Computed values

Li3Ca2MgAs3 [R3m] by r2SCAN+rVV10 => calculated band gap 1.63 eV